* dehydrated amorphous SiO2 surface exposing strained silicon atoms and bearing 1.4 free OH groups per square nanometer, Cl atom (bonded to Mo; Cl-Mo 2.30 Å; one of 2 alike) of intact adsorbed MoOCl4, adsorbate coverage of 0.69 per nm²: r²SCAN ΔSCF on r²SCAN+rVV10 geometries (remark: not checked against measurements; one small patch, and a learned potential made the glass; the surface is metastable, as it has a lower form; at best metastable, as a reacted form is lower; less sure, as electrons probably drifted into a level that the hole pulls down) Cl 2p3/2 core-level shift with respect to Mo-bound Cl in gaseous MoOCl4 -0.33 eV, Cl 2p3/2 core-level shift minus its initial-state part, relative to Cl bonded to Mo in gas-phase MoOCl4 -0.87 eV